First-principles data

1. W in Pm-3n, uniaxial strain ∥ [110]: -0.5%: PET-OMat-S (machine-learned potential) energy relative to the unstrained cell 0.358 meV/atom, uniaxial stress, positive in tension -1.445 GPa
2. Hf5Fe4Ga in P4/mmm: PBEsol (remark: doubtful) spin polarisation near the Fermi level 49.01 %
3. BaBiPO6 in P312: LDA volume 14.4 Å³/atom
4. Sc3PdNi2 in P4/mmm: r2SCAN+rVV10 formation energy -0.63 eV/atom
5. HfCoSi in Pnma, +2.4% biaxial strain in the (001) plane: MS-B86bl calculated band gap 0.00 eV
6. ScTi2VO6 in R3, R3 site ordering, fraction of unlike pairs = 25%: PET-OMat-S (machine-learned potential) energy relative to the R3 order with 100% unlike pairs -11.08 meV/atom
7. BaPb3 in R-3m: r2SCAN volume 34.2 Å³/atom
8. LiClF6 in R-3: HSE06 calculated smallest direct gap 4.510 eV, median energy of the optical transitions 8.682 eV
9. BaVAs2O8 in C2/m, +1% biaxial strain parallel to (001): PBEsol magnetic moment 0.08 μB/atom
10. cubic KNbO3, +3% uniaxial deformation along [001], cell otherwise fixed: HSE06+BSE reflectance at 589 nm 21.14 %, refractive index at 589 nm 2.702 [experiment: unstrained KNbO3 (Amm2): refractive index = 2.33 (at 633 nm)]
11. Co2Cu2Ni in P-1, P-1 order with 61% unlike pairs: optPBE-vdW density of states within about 0.4 eV of the Fermi level 1.041 states/eV per atom, spin polarisation near the Fermi level -64.93 %, largest spin moment on one atom 1.563 μB
12. Ca3SiO5 in I4/mcm: PBEsol formation energy -3.02 eV/atom [experiment: Ca3SiO5 (phase not stated): formation enthalpy = -2968.3 kJ/mol (298 K)]
13. MgPb3Sn2S6 in P3m1, -1.5% biaxial strain parallel to (0001): r2SCAN lattice constant a 4.022 Å, lattice constant c 20.58 Å, density 6.195 g/cm³, mean distance to the nearest neighbour 2.856 Å, shortest distance from S to its first shell of neighbours 2.695 Å, longest distance from S to its first shell of neighbours 2.982 Å
14. UFeS3 in Cmcm, uniaxial strain ∥ [001]: +2.4%: LDA magnetic moment 0.40 μB/atom
15. TlCrIO6 in C2, 120° spin-spiral state: PBEsol+U largest spin moment on one atom 1.737 μB, energy relative to the parallel start -11.48 meV per Cr atom
16. NbWMoSe6 in P3m1: r2SCAN+rVV10 density of states within about 0.2 eV of the Fermi level 0.305 states/eV per atom, shear modulus (Hill average) 32.82 GPa, Young's modulus (Hill average) 80.85 GPa, elastic constant C11 179.6 GPa, elastic constant C12 49.92 GPa, elastic constant C13 13.49 GPa
17. HgSc2Zr in P4/mmm: PBEsol formation energy -0.29 eV/atom
18. AuIn in Pnma, uniaxial strain ∥ [100]: +1.2%: HSE06 density of states within about 0.2 eV of the Fermi level 0.246 states/eV per atom, energy relative to the unstrained cell 0.662 meV/atom, uniaxial stress, positive in tension 0.351 GPa
19. Fe2PtAl3 in P4/mmm, +2% uniaxial strain along [100], other dimensions held: HSE06 density of states within about 0.2 eV of the Fermi level 0.381 states/eV per atom, spin polarisation near the Fermi level -11.46 %, largest spin moment on one atom 2.112 μB
20. AgCuCdSiTe4 in I-4: r2SCAN hole mass (harmonic mean over directions) 0.204 m_e
21. NaLiBeGeSe4 in I-4, uniaxial strain ∥ [001]: +1%: PBEsol calculated smallest direct gap 2.274 eV
22. Lu4Sn3PbO14 in R-3m: MACE-MPA-0 (machine-learned potential) volume 12.8 Å³/atom
23. Ba2ScBiNb2O9 in Cmmm: LDA (remark: doubtful: it includes the strain energy of another functional's geometry) formation energy -2.97 eV/atom
24. TaPt3 in Pm-3m, +1% biaxial strain parallel to (110): optB88-vdW density of states within about 0.2 eV of the Fermi level 1.317 states/eV per atom, mean Fermi velocity 2.458 10⁵ m/s
25. V2ReAl in P42/mmc: PBEsol (remark: doubtful: two programs disagree under PBEsol) refractive index at 589 nm 3.803, extinction coefficient at 589 nm 3.428, extinction coefficient at 193 nm 1.900
26. NiAu2 in Cmcm: PBEsol (remark: doubtful: two programs disagree under PBEsol) energy relative to the I4/mmm order 27.47 meV/atom
27. Mg4In4Sn in Cm, on the lattice of Mg4In4Ga: r2SCAN density of states within about 0.2 eV of the Fermi level 0.370 states/eV per atom
28. ZnAu2Ga in P63/mmc: MN12-L calculated band gap 0.00 eV
29. BiPTe3 in R3m: LDA (remark: doubtful: the gap is so narrow that the bands may be inverted) electron effective mass 0.12 m_e
30. Al9Y3N2 in P-3m1: SevenNet-l3i5 (machine-learned potential) lowest optical phonon at the zone centre (negative if imaginary) -144.2 cm⁻¹
31. Hf2Ta7C6 in P1: OFR2 (remark: doubtful: it includes the strain energy of another functional's geometry) formation energy -0.79 eV/atom
32. Ta4OsFe3 in P4/mmm: PBEsol magnetic moment 0.42 μB/atom